Computed values

monoclinic PbS₂O₇ in C2/c | PBE | calculated density: 3.30 g/cc | E_compound − E_competing phases: -8 meV per atom | cohesive energy per atom: 4.40 eV atom⁻¹
orthorhombic Sr₅Cr₄O₉ in Immm | r²SCAN | calculated density: 5.22 g/cc